{"formula": "tetragonal Fe2CrCSn", "sg": "P4/mmm", "case": "uniaxially strained by +1.5% along [001]", "xc": "PBEsol", "frequency of the lowest Γ-point optical mode (negative values denote imaginary frequencies) [cm^-1]": 97.19}
{"formula": "monoclinic K2SnHfSe4", "sg": "P2/m", "case": "shear strain of +1.12% between the [100] and [010] directions", "xc": "r2SCAN+SOC", "computed minimum direct energy gap [eV]": 0.349}
{"formula": "cubic ScCu4Al", "sg": "F-43m", "xc": "MS2", "DOS within ~0.2 eV of EF [states/eV per atom]": 0.160}
{"formula": "Cu2O", "sg": "Pn-3m", "case": "+1.5% shear strain between [110] and [001]", "xc": "HSE06", "nearest-neighbor distance averaged over all atoms [angstrom]": 1.853, "shortest center-to-vertex distance in the Cu coordination polyhedron [angstrom]": 1.852, "longest Cu bond length in the first coordination shell [angstrom]": 1.855}